Simulation summary

DFT-PBE gives SnPbSi3CGe4 (Cm) (remark: doubtful: the cell and its end members may not have kept one structure) a mixing enthalpy with respect to Cm Sn2Si3CGe4 and Cm Pb2Si3CGe4 of 24.83 meV per atom.